AgInTeSe (Pc, monoclinic), ordered P1 structure with 50% unlike-atom pairs
functional: HSE03
remark: doubtful: it includes the strain energy of another functional's geometry
total-energy difference E − E(ordered I212121): 4.417 meV per atom

AgGaSO (Pc), P1 order with 50% unlike pairs
functional: HSE06
remark: doubtful: it includes the strain energy of another functional's geometry
total-energy difference E − E(ordered I212121): 12.50 meV per atom

MgSiAsP (C2), C2 order
functional: LDA
remark: doubtful: it includes the strain energy of another functional's geometry
total-energy difference E − E(ordered I212121): 0.334 meV per atom

AgAlSTe (C2, monoclinic), C2-ordered
functional: LDA
remark: doubtful: it includes the strain energy of another functional's geometry
total-energy difference E − E(ordered I212121): 5.583 meV per atom

CdGePSb (Pc, monoclinic), ordered P1 structure with 50% unlike-atom pairs
functional: HSE06
remark: doubtful: it includes the strain energy of another functional's geometry
total-energy difference E − E(ordered I212121): 11.71 meV per atom

TiSSe (C2), C2 order
functional: LDA
remark: doubtful: it includes the strain energy of another functional's geometry
total-energy difference E − E(ordered I212121): 0.070 meV per atom